Calculated properties

| formula | space group | case | method | remark | result |
|---|---|---|---|---|---|
| Hf5TaCN5 | P3m1 | at 8 GPa | PBEsol | - | density of states within about 0.4 eV of the Fermi energy 0.283 states/eV per atom |
| CoPt2Ni3Si6 | P4mm | -0.5% biaxial strain in the (001) plane | r2SCAN | - | density of states within about 0.4 eV of the Fermi energy 0.249 states/eV per atom |
| ReMoS₄ | P3̄m1 | under 2 GPa | LDA (VWN) | - | density of states within about 0.4 eV of the Fermi energy 0.434 states/eV per atom |
| Nb₅Ta₅Si₆ | I4̄ | (001)-plane biaxial strain: +0.8% | PBE | - | density of states within about 0.4 eV of the Fermi energy 0.403 states/eV per atom; energy difference ΔE with respect to the unstrained lattice 2.426 meV atom⁻¹; average of the two in-plane principal stresses (tension taken as positive) 3.141 GPa |
| SbB₃P₄ | Amm2 | - | LDA | - | density of states within about 0.4 eV of the Fermi energy 0.267 states/eV per atom |
| Nb4S5Se3 | P3m1 | +2% biaxial strain in the (0001) plane | PBE+D3(BJ) | doubtful | density of states within about 0.4 eV of the Fermi energy 0.707 states/eV per atom |
| Al₂Co | P3̄m1 | magnetic moments reversed on every other (101̄0) plane | LDA | - | density of states within about 0.4 eV of the Fermi energy 0.666 states/eV per atom; largest on-site spin moment 0.000 μ_B; total energy with respect to the ferromagnetically initialised solution -0.53 meV per Co atom |
| PbPd₄Si | Pmmn | - | WC | - | density of states within about 0.4 eV of the Fermi energy 0.489 states/eV per atom |
| Ga | R-3m | - | LDA | - | density of states within about 0.4 eV of the Fermi energy 0.280 states/eV per atom |
| NbVO4 | I41md | -1.5% uniaxial strain along [001] | PBEsol | - | density of states within about 0.4 eV of the Fermi energy 0.400 states/eV per atom; spin polarisation near the Fermi level 68.04 %; largest on-site spin moment 1.265 μ_B; energy difference ΔE with respect to the unstrained lattice 2.155 meV atom⁻¹; uniaxial stress (tension positive) -4.414 GPa |
| MgZn2-type Mn₂Th | - | shear strain of +1.5% between the [0001] and [11̄00] directions | PBEsol | - | density of states within about 0.4 eV of the Fermi energy 1.306 states/eV per atom; spin polarisation near the Fermi level -4.80 %; largest on-site spin moment 1.705 μ_B; energy difference ΔE with respect to the unstrained lattice 0.389 meV atom⁻¹; σ_shear 0.508 GPa |
| PbSi₂C₂Sn | P3m1 | - | rSCAN | doubtful | density of states within about 0.4 eV of the Fermi energy 0.233 states/eV per atom |
| TaNbP2 | Pmm2 | - | rev-vdW-DF2 | - | density of states within about 0.4 eV of the Fermi energy 0.234 states/eV per atom |
| WTaS4 | P-3m1 | - | rev-vdW-DF2 | - | density of states within about 0.4 eV of the Fermi energy 0.318 states/eV per atom |
| InB5N4As2 | Cm | on the lattice of InB5N4P2 | PBE | - | density of states within about 0.4 eV of the Fermi energy 0.244 states/eV per atom |
| ZnFeSSe | Cm | - | PBE | doubtful | density of states within about 0.4 eV of the Fermi energy 0.688 states/eV per atom |